Calculations on CuBiO4 (Cmmm) ((001)-plane biaxial strain: -1%) with r²SCAN yield a unit cell dimension a of 6.450 angstrom, a b lattice parameter of 6.470 angstrom, a unit-cell edge length c of 3.314 angstrom, a D_calc of 8.082 g/cm^3, an average distance from each atom to its closest neighbor of 1.956 angstrom and a minimum distance from O to its nearest neighbors of 1.872 angstrom.